crystal & system & method & remark & (+2/0) charge transition level above the VBM of amorphous Al$_2$O$_3$ [eV] \\
\hline
missing O atom near the interface of amorphous Al$_2$O$_3$ with amorphous SiO$_2$ & at a depth of 5.2 Å in amorphous Al$_2$O$_3$ from interface 1 & HSE06 & one site in one model; a nearby site is lower; a lower state of another sort isn't counted; includes a wider rearrangement of the stack; a lower structure may be missing; this method missed its lab check & 4.27 \\